Simulation summary

gold [Fm3̄m], unsupported nanowire of diameter 1.32 nm with its axis along [100], made, 32 atoms per repeat, 300 K, current along the wire
functional: RPBE on rescaled r²SCAN geometries
remark: not checked against measurements
ballistic-limit conductance (chemical potential shift Δμ = -0.2 eV): 9.90 G₀
ballistic-limit conductance (chemical potential shift Δμ = -0.1 eV): 9.94 G₀
ballistic-limit conductance (chemical potential shift Δμ = +0.1 eV): 14.8 G₀
ballistic-limit conductance (chemical potential shift Δμ = +0.2 eV): 13.5 G₀

Mo-Al compound Mo₃Al [Pm3̄n], unsupported nanowire of diameter 0.42 nm with its axis along [111], made, 8 atoms per repeat, as Al2Mo6, 300 K, current along the wire
functional: r²SCAN
remark: not checked against measurements; partly reconstructed from the ideal cut; magnetic here, unlike the bulk, perhaps spuriously; functionals differ widely on its moments; its moments gain little, and may vanish with more k-points; gapped, so only thermal carriers conduct and the value is very unsure
ballistic conductance Gb: 0.304 G₀
ballistic conductance per unit cross-sectional area: 0.166 ×10¹⁵ S/m²
Sharvin conductance per unit area relative to the bulk value: 0.325
conductivity ratio σ/σ_bulk assuming equal, constant relaxation times: 0.196
relative contribution of the higher-conductance spin channel to the ballistic conductance: 100 %